Computed values

compound	symmetry	system	functional	result	experiment
intermetallic FeIrPt₆	#139	-	r²SCAN	lattice constant a 3.884 Å; lattice constant c 15.78 Å; density 19.79 g/cm³; mean distance to the nearest neighbour 2.712 Å	-
Ti₂FeAuCo₂Al₂	#115	-	GGA-PBEsol	lattice constant a 4.010 Å; lattice constant c 6.466 Å; density 8.313 g/cm³; mean distance to the nearest neighbour 2.524 Å; shortest distance from Al to its first shell of neighbours 2.518 Å; longest distance from Al to its first shell of neighbours 2.970 Å	-
NpSi2	C2/c	-	GGA-PBEsol	lattice constant a 5.487 Å; lattice constant b 5.481 Å; lattice constant c 7.520 Å; density 9.216 g/cm³; mean distance to the nearest neighbour 2.502 Å; β of the conventional cell 110.9 °	NpSi2 (ThSi2 type, I41/amd): density = 9.03 g/cm³ (X-ray)
potassium praseodymium sulfide (KPrS₂)	#166	-	GGA-PBEsol	lattice constant a 4.126 Å; lattice constant c 21.76 Å; density 3.791 g/cm³	a = 4.185, c = 21.75 Å (α-NaFeO2 type, X-ray diffraction)
21H-SiC	#156	-	HSE	lattice constant a 3.074 Å; lattice constant c 52.77 Å; density 3.238 g/cm³; mean distance to the nearest neighbour 1.882 Å; shortest distance from C to its first shell of neighbours 1.881 Å; longest distance from C to its first shell of neighbours 1.890 Å	a = 3.079, c = 47.85 Å (19H); SiC (4H, P63mc): density = 3.21 g/cm³
palladium silicide (Pd₂Si)	#194	P = 5 GPa	r²SCAN	lattice constant a 4.149 Å; lattice constant c 5.545 Å; density 9.680 g/cm³; mean distance to the nearest neighbour 2.519 Å; shortest distance from Pd to its first shell of neighbours 2.395 Å; longest distance from Pd to its first shell of neighbours 2.772 Å	Pd2Si (P-62m) at ambient pressure: density = 9.59 g/cm³
HfZrTi2O8	Cm	-1.6% biaxial strain in the (001) plane	r²SCAN	lattice constant a 10.68 Å; lattice constant b 3.863 Å; lattice constant c 7.789 Å; density 5.396 g/cm³; mean distance to the nearest neighbour 1.956 Å; shortest distance from Zr to its first shell of neighbours 2.002 Å	-
hafnium indium phosphide (Hf₃InP)	#63	uniaxial [010] strain of +1.6%	r²SCAN	lattice constant a 3.559 Å; lattice constant b 12.05 Å; lattice constant c 9.715 Å; density 10.86 g/cm³; mean distance to the nearest neighbour 2.593 Å; shortest distance from Hf to its first shell of neighbours 2.475 Å	-
wurtzite BeSe	-	-	HSE	lattice constant a 3.627 Å; lattice constant c 5.980 Å; density 4.288 g/cm³; mean distance to the nearest neighbour 2.226 Å	BeSe (sphalerite, F-43m): density = 4.315 g/cm³
SnGe₅Pb₂	#25	uniaxial [001] strain of -1.5%	r²SCAN	lattice constant a 4.285 Å; lattice constant b 8.713 Å; lattice constant c 6.106 Å; density 6.529 g/cm³; mean distance to the nearest neighbour 2.571 Å; shortest distance from Pb to its first shell of neighbours 2.700 Å	-
zirconium germanide (Zr₅Ge₃)	#193	-	r²SCAN	lattice constant a 8.078 Å; lattice constant c 5.618 Å; density 7.050 g/cm³; mean distance to the nearest neighbour 2.769 Å; shortest distance from Zr to its first shell of neighbours 2.756 Å; longest distance from Zr to its first shell of neighbours 3.562 Å	a = 7.99, c = 5.59 Å (D8_8), density = 7.29 g/cm³ (Mn5Si3 type, x-ray density)
zirconium gallium nitride (Zr₃GaN)	#63	uniaxial [001] strain of +1%	r²SCAN	lattice constant a 3.390 Å; lattice constant b 11.38 Å; lattice constant c 8.938 Å; density 6.882 g/cm³; mean distance to the nearest neighbour 2.385 Å; shortest distance from Ga to its first shell of neighbours 2.815 Å	-